Compound  Symmetry  System  Functional  Density of states within about 0.4 eV of the Fermi energy [states/eV per atom]
TiWRh3Co3  #115  -  GGA-PBEsol  0.855
SrSi2  R-3m  neutral Sr vacancy, 24-atom cell  HSE06  0.172
La2Ta2O5Se2  #139  neutral Va_Ta, supercell of 33 atoms  GGA-PBEsol  0.100
In4GeS3  #139  neutral Va_In (next to 1 Ge and 5 S), supercell of 32 atoms  HSE06  0.177